DFT results

[r²SCAN] PbCu2SiS4 (P3221), (10-10) surface: surface formation energy = 0.36 J m⁻²
[r²SCAN] Cd4OS3 (Pmn21), (210) surface: surface formation energy = 0.48 J m⁻²